## α-AlF3(11-20), ligand transfer F* + Al(CH3)3 → CH3* + AlF(CH3)2, which hands CH3 to a top Al atom (originally bonded to 5 F), 1.39 nm² cell
RPBE//r2SCAN+rVV10 results
remark: r2SCAN+rVV10 missed its lab check on barriers; a higher saddle may lie on the way
reaction barrier with respect to the adsorbed reactant: 0.13 eV
transition state energy with respect to the separated reactants: -0.53 eV
ETS − E_products(ads): 0.40 eV
overall barrier including desorption (largest rise from any state to a later one): 0.71 eV

## F-covered Cu(111) at a coverage of 13.7 F atoms/nm², starting from the clean surface, removal of one surface atom as CuF(g), 0.66 nm² surface cell
RPBE//r2SCAN+rVV10 results
remark: not checked against measurements; a rebuilt layer, which a real surface needn't reach; an upper bound
E_removal (easiest site found, any ligands from the surface): 2.10 eV

## Ni3Al in Pm-3m, H trapped at a vacancy of Al
RPBE on rescaled r2SCAN geometries results
remark: not checked against measurements; run without spin, though r2SCAN would give the crystal moments; run without spin, though it lies lower with spin
log10 of the vacancy concentration per host atom required to trap 50% of the H at 100 °C: -5.3
log10 of the vacancy concentration per host atom required to trap 50% of the H at 400 °C: -3.9
log10 of the vacancy concentration per host atom required to trap 50% of the H at 800 °C: -3.2

## HfO2:Ba (3.12 cat%) in the monoclinic P21/c phase with compensating V_O on 1.56% of sites, film constrained in plane to the (001) net of the polar phase, biaxially strained by +3%, own lowest-energy orientation, alloy modeled by one Hf31BaO63 SQS
HSE06 on r2SCAN+rVV10 geometries results
remark: not checked against measurements
highest occupied state relative to that of the polar Pca2_1 film (anion alignment): -0.03 eV
conduction-band offset relative to the polar Pca21 film (anion-aligned): 0.34 eV

## adsorbed CH2CC on Al-terminated RuAl(100)
r2SCAN+rVV10//rev-vdW-DF2 results
remark: the same calculation in rev-vdW-DF2 missed its lab check
E_f (vs. CH4(g), H2(g)): 4.90 eV

## aqueous [Cu(CH4N2S)(H2O)5]²⁺, octahedral, doublet, ligand bound by 1 S; ligand, in any protonation state: thiourea
B3LYP-D4/C-PCM with no outer waters results
remark: a structure keeps a stray imaginary mode
highest harmonic vibrational frequency: 3844 cm^-1

## gas-phase reaction Sb(OiPr)3 → SbH(OiPr)2 + Me2CO
ωB97M(2)//PBE0-D3(BJ) results
remark: not checked against measurements
ΔH‡ (298 K), one step: 173.7 kJ mol⁻¹

## gas-phase reaction Te(hmds)2 → Te(hmds) + hmds, hmds: bis(trimethylsilyl)amido
r2SCAN-D4//PBE0-D3(BJ) results
remark: not checked against measurements
bond dissociation enthalpy (BDE) at 298 K: 212.5 kJ mol⁻¹

## dissociative ionization of gaseous BH2(OH2) into BH(OH2) + H⁺ + 2 e⁻ by electron impact
CCSD(T)//ωB97X-D3(BJ) results
remark: not checked against measurements; a structure keeps a stray imaginary mode; the neutral has a lower form
thermodynamic energy threshold E_thr at 0 K: 17.32 eV

## NF3 adsorbed on the clean, buckled-dimer Ge(100)-p(2×2) surface, coverage 0.78 per nm², reacted: split into NF2 (on Ge) and F (on Ge), 1 F-N bond opened
r2SCAN+rVV10 results
remark: this method missed its lab check; other products may be lower
energy change on reactive adsorption of the gas-phase molecule (negative if exothermic): -3.51 eV

## a (100) superlattice of rutile TiO2 and ZrO2, 3 and 1 cation planes in turn, stress-free, space group P2, the ideal rutile cell's axes
PBEsol results
remark: not checked against measurements; undoped rutile TiO2 comes out much too soft
mean polar off-centring of titanium along the a axis: 0.000 Å
avg. Ti polar shift ∥ b: 0.000 Å
average polar displacement of Ti along c: 0.159 Å

## monoclinic hafnium(IV) oxide, Ta interstitial (Ta_i), total magnetic moment 1 μB for q = 0 and 0 μB for q = -1
HSE06 results
remark: such values missed their lab check
ΔE_rel at q = 0, initial geometry q = -1: 0.63 eV
HR factor, q = 0, starting at the q = -1 geometry: 17
effective phonon frequency ħΩ for charge state 0 in the 0/-1 configuration coordinate diagram: 26 meV
ΔE_rel at q = -1, initial geometry q = 0: 0.61 eV
HR factor, q = -1, starting at the q = 0 geometry: 16
effective phonon frequency ħΩ for charge state -1 in the 0/-1 configuration coordinate diagram: 25 meV

## alpha-Al2O3 in R-3c, Mg on Al's site next to interstitial H, charge -1, spin 1/2, about C3 symmetry, nucleus: H with 1 Mg at 1.90 Å, 1 Al at 1.91 Å and 6 O at 2.03 to 2.10 Å, part of the defect and with the most spin
HSE06 results
remark: this charge is never the stable one
isotropic ¹H HFCC a_iso: 1431 MHz
¹H dipolar hyperfine coupling T (A∥ = a_iso + 2T): 7.80 MHz
spin density integrated over the atom's Voronoi cell: 0.675 electrons
integrated s spin density inside the atomic PAW sphere: 0.372 electrons
site-projected net spin of p character (PAW sphere): 0.001 electrons

## (101) surface of α-cristobalite SiO2 with 4.9 Si–H bonds per nm², reaction Ru(tmm)(CO)3 → Ru(tmm)(CO)2* + CO (Ru(tmm)(CO)3 = tricarbonyl(trimethylenemethane)ruthenium), 1.63 nm² supercell
rev-vdW-DF2//r2SCAN+rVV10 results
remark: r2SCAN+rVV10 missed its lab check on barriers; a higher saddle may lie on the way
energy barrier with respect to the adsorbed state: 1.90 eV
ETS relative to the separated reactants: 1.54 eV

## gaseous TeOF4, name: tetrafluorooxotellurium
ωB97M-V//ωB97X-D3(BJ) results
adiabatic electron affinity (AEA): 3.81 eV

## In-substituted Ga0.75Sc0.25N in the rocksalt structure (In cation-site fraction 16.7%), 0 GPa, Ga28Sc12In8N48 quasirandom supercell, single configuration
r2SCAN+rVV10 results
average AIM (Bader) charge of Ga: 1.70 e
average AIM (Bader) charge of Sc: 1.93 e
average AIM (Bader) charge of In: 1.68 e
average AIM (Bader) charge of N: -1.75 e

## the gas-phase reaction Si2H6 + HF → SiH2(SiH3)F + H2
transition-state theory on PBE0-D3(BJ) results
remark: not checked against measurements; the barrier from the reactants' complex may be much higher
log10 of the pseudo-first-order rate coefficient (s⁻¹) at 200 °C under 100 Pa of the co-reactant: -9.9
log10 of the pseudo-first-order rate coefficient (s⁻¹) at 300 °C under 100 Pa of the co-reactant: -7.5
log10 of the pseudo-first-order rate coefficient (s⁻¹) at 400 °C under 100 Pa of the co-reactant: -5.8

## interstitial H near the SiO2/Si(110) interface, interface 1, 0.2 Å deep in Si, 1 bonded Si neighbours when charged +1, 1 when charged -1
HSE06 results
remark: one site in one model; shallow levels aren't counted; its depth differs with its charge
equilibrium charge state at EF = E_VBM of Si: 1 e
defect charge state with the Fermi level at the Si conduction band edge: -1 e

## activated complex of the gas-phase reaction in which Si2H6 silylates SiHCl3 to yield SiH3SiHCl2 and SiH3Cl, reaction path with 2S+1 = 1
ωB97X-D3(BJ) results
imaginary-mode wavenumber (magnitude): 274 cm^-1
Si···Si separation in the additional bonding interaction between the two reactants: 2.74 Å
Mayer bond order (MBO) of the additional Si···Si interaction between the reactants: 0.31
Hirshfeld group charge Q of the atoms originating from the first reactant: -0.17 e

## reconstructed clean β-Ga2O3(010) surface after adsorption of 5.1 HBr molecules per nm², 1.37 nm² surface cell
r2SCAN+rVV10 results
remark: a rebuilt layer, which a real surface needn't reach; from a provisional projection
ICOHP_avg,before of retained Ga–O back bonds for surface Ga that ends up bonded to 1 added Br: -4.55 eV
mean ICOHP of remaining gallium–oxygen back bonds after the modification at surface Ga attached to 1 added Br: -5.02 eV

## amorphous In-Ga-Zn-O (In:Ga:Zn = 2:1:3), O atom (bonded to 1 In and 2 Zn; to 2 In and 2 Zn without the defect; 2.75 Å from the defect) at interstitial H (charge -1; as a hydroxyl; nearest metals Zn at 2.5 Å, Zn at 2.5 Å, Zn at 2.6 Å, In at 2.7 Å and In at 2.7 Å)
LAK on r2SCAN geometries results
remark: such values missed their lab check; a learned potential made the glass; metals trap two of the electrons, and in HSE06 such forms are almost never as stable as charge +1; includes a lasting rearrangement of the glass
C_Q(¹⁷O): 3.73 MHz

## krypton–technetium neutral-atom pair in isolation, lowest electronic state found, relative to the separated-atom limit
scalar-relativistic Hartree-Fock results
remark: not checked against measurements
interatomic potential energy U(r) at r = 0.3 Å: 9595.0 eV
interatomic potential energy U(r) at r = 0.35 Å: 6416.6 eV
interatomic potential energy U(r) at r = 0.4 Å: 4517.6 eV
interatomic potential energy U(r) at r = 0.45 Å: 3268.8 eV
interatomic potential energy U(r) at r = 0.5 Å: 2329.1 eV
interatomic potential energy U(r) at r = 0.6 Å: 1269.4 eV

## cyclo[C(C(CH2)(CH3))CHCHC(CH3)CHCH] adsorbate on the (10-15) surface of ruthenium
optB88-vdW//rev-vdW-DF2 results
remark: the same calculation in rev-vdW-DF2 missed its lab check on binding energies
ΔG_ads (harmonic approximation, 200 °C, 10 Pa): -2.32 eV
ΔG_ads (harmonic approximation, 300 °C, 10 Pa): -2.00 eV
ΔG_ads (harmonic approximation, 400 °C, 10 Pa): -1.68 eV

## the gas-phase reaction YCl2(NiPr2) → YCl2 + NiPr2
a collision-limit estimate on ωB97M(2)//PBE0-D3(BJ) results
remark: not checked against measurements
log10(k∞,max/s⁻¹) at 200 °C: -22.5
log10(k∞,max/s⁻¹) at 300 °C: -15.1
log10(k∞,max/s⁻¹) at 400 °C: -9.9